When a two-dimensional structure of ZrSeTe (space group P3m1) (5-layer) is calculated with WC (remark: doubtful), the work function is 5.1 eV. When the (010) surface of HfTiCSi (space group Pmc21) (14.4 Å film) is calculated with DFT (PBE), the computed band gap is 0.0 eV. We ran DFT (PBE) on the (100) facet of orthorhombic zinc germanium dinitride (space group Pna21) (13.6 Å thick) and found that its ionization energy is 5.5 eV. We ran rigid-ion Morse (force field) on BaCaZr2O6 (space group Fm-3m) (remark: doubtful: the cell and its end members may not have kept one structure) and found that its energy of mixing from BaZrO3 and CaZrO3 in the Pm-3m structure is 5.518 meV/atom. We ran rSCAN on the neutral carbon vacancy in calcium carbodiimide (CaCN2) (space group C2/m) (referenced to the elemental phases, 32 atoms per supercell, biaxial ε_∥ = -0.5% in (0001)) (remark: doubtful: it includes the strain energy of another functional's geometry) and found that its formation energy is 3.6 eV. We ran DFT (PBEsol) on BaSrAu10 (space group P6/mmm) and found that its formation energy is -0.4 eV/atom. We ran DFT (PBE) on the (10-10) surface of MgZnSe2 (space group P63mc) (3.6 Å film) and found that its computed band gap is 2.4 eV. We ran PET-OMat-S (machine-learned potential) on the (001) facet of tetragonal scheelite bismuth vanadium tetraoxide (8.7 Å thick) and found that its surface energy is 0.4 J/m2. We ran DFT (PBE) on Zr3TeS2 (space group R32) (remark: doubtful: differences from other cells or methods may come from unequal k-meshes, smearings or other settings) and found that its shear modulus (Hill average) is 66.67 GPa and its Young's modulus (Hill average) is 167.8 GPa. When the (100) facet of PtCuAl4 (space group I422) (6.1 Å thick) is calculated with DFT (PBE) (remark: doubtful: it includes the strain energy of another functional's geometry), the surface energy is 1.3 J/m2. When PdNiGe2 (space group Pmc21) is calculated with BLYP, the density of states within about 0.2 eV of the Fermi level is 0.256 states/eV per atom. We ran DFT (PBE) on the (10-10) facet of ZrTaC2 (space group R-3m) (4.7 Å thick) and found that its density of states within about 0.2 eV of the Fermi level is 0.659 states/eV per atom.